Calculations on Al substituting for Li in LiNbO2 [P63/mmc] (1 in 8) with DFT-r2SCAN yield a lattice parameter a of 2.890 Å, a c lattice constant of 10.49 Å, a mean distance between the dopant and its 6 nearest neighbours of 1.939 Å and a per-atom volume change ΔV/V0 of -0.071 %.